DFT results

Q: What does DFT (PBE) give for the (10-10) surface of TiS (P63/mmc) (11.3 Å film)?
A: The surface energy is 1.03 J m⁻².

Task: estimate the PBE+D3(BJ) result for the (0001) face of β-Ge3N4 (6.2 Å film) (remark: doubtful: it includes the strain energy of another functional's geometry).
Answer: surface energy 2.12 J m⁻²

Task: estimate the MACE-MPA-0 (machine-learned potential) result for the (100) face of tetragonal InAl3As4 (I4/mmm) (13.4 Å film).
Answer: surface energy 0.25 J m⁻²

Q: What does DFT (r2SCAN) give for the (110) face of quaternary Heusler VFeCoAl (8.0 Å film) (remark: doubtful: it includes the strain energy of another functional's geometry)?
A: The surface energy is 2.59 J m⁻².

Measurements on Co (Fm-3m) find a mean surface energy of 1.95 J/m² (solid at melting point).
Q: What does DFT (PBE) give for the (111) surface of Co (Fm-3m) (12.2 Å film)?
A: The surface energy is 2.07 J m⁻².

Q: What does DFT (PBEsol) give for the (110) face of NaCl-type LiI (4.3 Å film)?
A: The surface energy is 0.17 J m⁻².

Q: What does DFT (PBEsol) give for the (001) face of CrB-type NiB (8.9 Å film)?
A: The surface energy is 2.81 J m⁻².

Q: What does MACE-MPA-0 (machine-learned potential) give for the (11-20) face of trigonal CaZn2Sb2 (P-3m1) (4.5 Å film)?
A: The surface energy is 0.43 J m⁻².